First-principles data

Within PBEsol on HSE06 geometries, a Fe-on-Mg substitution in MgO (charge +1, spin 5/2, about Oh symmetry, nucleus: Fe with 6 O at 2.05 Å, part of the defect and with the most spin) is found to have a Voronoi spin population of the atom of 4.020 electrons.
A Zn atom (bonded to 4 O at 1.89 to 2.02 Å) in amorphous In-Zn-O with In:Zn = 5:1 (defect-free, melt-quenched sample 5) was studied in r²SCAN with semicore states (remark: such values missed their lab check; a learned potential made the glass), where its zinc-67 quadrupolar coupling C_Q equals -23.4 MHz.